First-principles data

| Formula | Symmetry | System | Method | Remark | Result |
|---|---|---|---|---|---|
| CoAsS | Pmn21 | interstitial H | r2SCAN with HSE06 band edges | - | donor level (+/0) above E_v 0.80 eV; donor level (+/0) below E_c 0.02 eV |
| Bi6TeO12 | R-3 | Pb on Bi's site | r2SCAN+rVV10 with HSE06 band edges | further charges may be stable | transition level (+/-) above E_v 1.11 eV; transition level (+/-) below E_c 2.42 eV |
| As2TeSe2 | C2/m | (001) surface, ending in As over Se and Te | r2SCAN+rVV10 | - | calculated surface band gap 0.72 eV |
| Ba2(O2)F2(001) surface | C2/m | F-terminated, with Ba beneath, from the bulk band edges | r2SCAN | - | electron affinity (EA) 1.0 eV |
| Ni3Pt0.5Al0.5 | Pm-3m | random mixed crystal | r2SCAN | - | ΔH_mix 32.9 meV atom⁻¹; mixing enthalpy interaction parameter 0.526 eV per shared site; total spin moment per atom 0.43 μB/atom; density ρ 10.41 g/cm^3; deviation from Vegard's law, (V − V_Vegard)/V_Vegard 0.2 % |
| α-Al2O3 | R-3c | germanium replacing aluminum (Ge_Al), in the growth environment that most promotes this defect | r2SCAN with HSE06 band edges | - | formation energy E_f of the defect with charge +1 for a Fermi level at the top of the valence band -2.99 eV; formation energy E_f of the defect with charge 0 for a Fermi level at the top of the valence band 2.89 eV; formation energy E_f of the defect with charge -1 for a Fermi level at the top of the valence band 8.30 eV; formation energy E_f of the defect with charge -2 for a Fermi level at the top of the valence band 16.24 eV; formation energy E_f of the defect with charge -3 for a Fermi level at the top of the valence band 24.25 eV |
| monoclinic HfO2 | - | aluminum–tantalum defect pair (Al_Hf–Ta_Hf) | HSE06 | the host may rearrange around Al_Hf–Ta_Hf(+2); the host may rearrange around Al_Hf(+1) | E_b (Fermi level at the host's own trapped hole's level, energy released on pairing) -0.07 eV |
| rhombohedral LaAlO3 | - | calcium–fluorine defect pair (Ca_La–F_O) | HSE06 | - | E_b (neutral pair from neutral constituents, energy released on pairing) 5.36 eV |
| MgGa4O7 | C2/c | interstitial magnesium (Mg_i), in the growth environment that most promotes this defect | r2SCAN with HSE06 band edges | further charges may be stable | formation energy E_f of the defect with charge +2 for a Fermi level at the top of the valence band -5.50 eV; formation energy E_f of the defect with charge +1 for a Fermi level at the top of the valence band -1.15 eV; formation energy E_f of the defect with charge 0 for a Fermi level at the top of the valence band 3.32 eV |
| Ruddlesden-Popper Ca2MnO4(110) surface | I41/acd | O-terminated, with Ca4Mn2O6 beneath, from the bulk band edges | HSE06 | - | VBM depth below vacuum 6.1 eV |
| Al0.867Rh0.133P | F-43m | random mixed crystal | HSE06 | - | calculated energy band gap 0.2 eV |
| BaSi6ON8 | Imm2 | aluminum replacing silicon (Al_Si), 4d position, fractional coordinates 0, 0.34, 0.46 | r2SCAN with HSE06 band edges | further charges may be stable | spectral width of the emission at room temperature (e⁻ capture, initial q = 0) 0.65 eV |